{"formula": "SrYNiTe3", "sg": "#12", "xc": "r2SCAN+rVV10", "d_NN(Ni–Te) [Å]": 2.59, "d_NN(Y–Te) [Å]": 3.01, "d_NN(Sr–Te) [Å]": 3.32}
{"formula": "KCaPuCl6", "sg": "#163", "xc": "r2SCAN+rVV10", "d_NN(Ca–Cl) [Å]": 2.73, "d_NN(Pu–Cl) [Å]": 2.73, "d_NN(K–Cl) [Å]": 3.10}
{"formula": "Ti5Ni4Ru", "sg": "#123", "xc": "DFT (r2SCAN)", "d_NN(Ti–Ni) [Å]": 2.57, "d_NN(Ti–Ru) [Å]": 2.63}
{"formula": "Mg2Ag2Bi", "sg": "P4/mbm", "xc": "DFT (r2SCAN)", "NN Ag–Ag separation [Å]": 2.86, "d_NN(Mg–Ag) [Å]": 2.87, "d_NN(Ag–Bi) [Å]": 3.17}
{"formula": "Sc2HfZr6", "sg": "#12", "xc": "DFT (r2SCAN)", "d_NN(Sc–Zr) [Å]": 3.14, "NN Zr–Zr separation [Å]": 3.15, "d_NN(Sc–Hf) [Å]": 3.16}
{"formula": "Sc2Ni3Si5", "sg": "#72", "xc": "DFT (r2SCAN)", "d_NN(Ni–Si) [Å]": 2.18, "d_NN(Sc–Si) [Å]": 2.75}
{"formula": "SrMg2InGa", "sg": "#107", "xc": "DFT (r2SCAN)", "d_NN(In–Ga) [Å]": 2.67, "d_NN(Mg–Ga) [Å]": 2.79, "d_NN(Sr–Ga) [Å]": 3.53}
{"formula": "SrPdAuAl2", "sg": "#129", "xc": "DFT (r2SCAN)", "d_NN(Pd–Al) [Å]": 2.53, "d_NN(Au–Al) [Å]": 2.62, "d_NN(Sr–Au) [Å]": 3.39}
{"formula": "Y8PtGe3Te4", "sg": "#166", "xc": "r2SCAN+rVV10", "d_NN(Y–Ge) [Å]": 2.88, "d_NN(Y–Pt) [Å]": 2.88, "d_NN(Y–Te) [Å]": 3.14}
{"formula": "SrZn4Si3", "sg": "#123", "xc": "DFT (r2SCAN)", "NN Si–Si separation [Å]": 2.39, "d_NN(Zn–Si) [Å]": 2.52, "d_NN(Sr–Si) [Å]": 3.29}
{"formula": "Rb2MnTeO6", "sg": "#163", "xc": "r2SCAN+U", "d_NN(Mn–O) [Å]": 1.93, "d_NN(Te–O) [Å]": 1.95, "d_NN(Rb–O) [Å]": 2.65}
{"formula": "Cu2CoTi3(PO4)6", "sg": "#1", "xc": "r2SCAN+U", "d_NN(P–O) [Å]": 1.49, "d_NN(Ti–O) [Å]": 1.87, "d_NN(Co–O) [Å]": 1.97, "d_NN(Cu–O) [Å]": 2.03}
{"formula": "CaZnCo2F8", "sg": "#65", "xc": "r2SCAN+U", "d_NN(Co–F) [Å]": 2.01, "d_NN(Zn–F) [Å]": 2.03, "d_NN(Ca–F) [Å]": 2.20}
{"formula": "C12H13N3O2S", "sg": "#2", "xc": "r2SCAN+rVV10", "d_NN(H–N) [Å]": 1.02, "d_NN(C–H) [Å]": 1.08, "d_NN(C–N) [Å]": 1.33, "NN C–C separation [Å]": 1.37, "d_NN(O–S) [Å]": 1.44}
{"formula": "NdBi(PO4)2", "sg": "I-4m2", "xc": "DFT (r2SCAN)", "d_NN(P–O) [Å]": 1.54, "d_NN(Bi–O) [Å]": 2.42, "d_NN(Nd–O) [Å]": 2.42}
{"formula": "Na2PbBiBr8", "sg": "P2/m", "xc": "r2SCAN+rVV10", "d_NN(Bi–Br) [Å]": 2.81, "d_NN(Pb–Br) [Å]": 2.83, "d_NN(Na–Br) [Å]": 2.84}
{"formula": "ZrTi2", "sg": "#63", "xc": "DFT (r2SCAN)", "NN Ti–Ti separation [Å]": 2.87, "d_NN(Zr–Ti) [Å]": 2.98}
{"formula": "Sc5As4S", "sg": "#87", "xc": "DFT (r2SCAN)", "d_NN(Sc–As) [Å]": 2.70, "d_NN(Sc–S) [Å]": 2.71}
{"formula": "Ru5Pt4", "sg": "I4/mmm", "xc": "DFT (r2SCAN)", "NN Ru–Ru separation [Å]": 2.63, "d_NN(Ru–Pt) [Å]": 2.66}
{"formula": "Ba3TeO4Cl2", "sg": "Amm2", "xc": "DFT (r2SCAN)", "d_NN(Te–O) [Å]": 1.99, "d_NN(Ba–O) [Å]": 2.57, "d_NN(Ba–Cl) [Å]": 3.30}
{"formula": "KAg3HfS4", "sg": "#215", "xc": "r2SCAN+rVV10", "d_NN(Hf–S) [Å]": 2.39, "d_NN(Ag–S) [Å]": 2.61, "d_NN(K–S) [Å]": 2.99}
{"formula": "K3GdAt6", "sg": "#5", "xc": "r2SCAN+rVV10", "d_NN(Gd–At) [Å]": 3.16, "d_NN(K–At) [Å]": 3.50}
{"formula": "Pd12GaBi3", "sg": "#123", "xc": "DFT (r2SCAN)", "d_NN(Pd–Ga) [Å]": 2.73, "NN Pd–Pd separation [Å]": 2.73, "d_NN(Pd–Bi) [Å]": 2.86}
{"formula": "CaMg4", "sg": "I4/m", "xc": "DFT (r2SCAN)", "NN Mg–Mg separation [Å]": 2.97, "d_NN(Ca–Mg) [Å]": 3.37}